DFT results

optB88-vdW on rev-vdW-DF2 geometries gives an ordered monolayer of the thiol C11H24OS (R-SH → RS* + ½ H2, R = 11-hydroxyundecyl) on clean Ni(111) single-crystal surface (molecules packed at 4.81 per nm², 1 to a cell) (remark: not checked against measurements; uncertain by about 0.2 μB) a Δμ_spin of the ferromagnetic slab (coated − uncoated) of -0.5 μB per molecule. detailed balance with unit sticking on r²SCAN+rVV10//rev-vdW-DF2 predicts that CH3I on the Ni/Si-terminated NiSi(010) surface (b < a < c setting) (remark: the same calculation in rev-vdW-DF2 missed its lab check on binding energies) has a log10 of the desorption rate constant in s⁻¹ at 200 °C of 7.9, a log10 of the desorption rate constant in s⁻¹ at 300 °C of 9.0 and a log10 of the desorption rate constant in s⁻¹ at 400 °C of 9.8. LAK on r²SCAN geometries gives an H atom (neighbours Ga at 1.54 Å (which has 3 O); nearest O at 2.33 and 2.42 Å) at an O vacancy with one H 2.8 Å away (charge -1; as H on metal; the missing O was bonded to 3 Ga; the metals nearest to the vacant site are Ga at 1.5 Å, Ga at 1.6 Å, Ga at 2.3 Å, Ga at 2.9 Å and Ga at 3.1 Å) in amorphous ternary oxide containing gallium and zinc in a mole ratio of 5 to 1 (remark: such values missed their lab check, which had only other elements; a learned potential made the glass; metals trap two of the electrons) a ²H quadrupole coupling constant C_Q of 0.085 MHz and an EFG asymmetry parameter η of 0.05. ωB97M-V/SMD//B3LYP-D4 gives the second transition state (TS2) for breaking the Si-N bond of the Si3N4 model cluster SiF3-NHSi(NH2)3 with OH⁻(aq) (3 further explicit waters, etchant at 1 mol/L, associative path; at this point: H transfer) a bond order (Wiberg) of the Si–N linkage to the departing fragment of 0.52, an IAO partial charge of the central Si of 1.98 e and a leaving N atom charge (IAO) of -1.06 e.